Calculated properties

When NbWS4 (P-6m2, hexagonal) is calculated with r²SCAN+rVV10 (remark: doubtful), the electronic DOS in a window of about ±0.4 eV centered on the Fermi energy is 0.347 states/eV per atom.